potassium chlorite in #63 by r²SCAN -> magnetic moment per atom 0.0 μB/atom
Mn2FeCo3Sb3 in Imm2 by r²SCAN -> magnetic moment per atom 1.1 μB/atom
CaAl₄ in #139 by r²SCAN -> magnetic moment per atom 0.0 μB/atom
Tl₂SnF₆ in #225 by r²SCAN+U -> magnetic moment per atom 0.0 μB/atom
Nb3Br7 in I4/mmm by r²SCAN+D4 -> magnetic moment per atom 0.0 μB/atom
Ba₃CdON₂ in #123 by r²SCANh -> magnetic moment per atom 0.0 μB/atom
LaScSe₃ in #62 by r²SCANh -> magnetic moment per atom 0.0 μB/atom
K2W3Mo3Se6 in Pm by r²SCAN -> magnetic moment per atom 0.0 μB/atom
Li₃MgNi₄O₈ in #10 by r²SCAN (remark: the magnetic order is undecided) -> magnetic moment per atom 0.3 μB/atom
Ir₄SbTe₇ in #146 by vdW-DF-cx -> magnetic moment per atom 0.0 μB/atom
Cu₂Mn₃Te₄ in #111 by r²SCAN+rVV10 -> magnetic moment per atom 0.0 μB/atom
Sc₂Zn₃In in #166 by PBE -> magnetic moment per atom 0.0 μB/atom